Crystal	Symmetry	System	Functional	Result
Bi7CoSb24S48	P1, no. 1	-	r²SCAN+rVV10	bulk modulus K 28 GPa
Bi23AlGe2O40	P1, no. 1	-	r²SCANh	formation energy per atom -1.39 eV per atom
Pb4(CO3)Cl6·H2O	P21/m, no. 11	-	HSE06 hybrid DFT	calculated smallest direct gap 4.70 eV
Cd32O30(O2)F	R-3m, no. 166	spin-paired calculation	r2SCAN meta-GGA	mean atomic volume 13.1 Å³/atom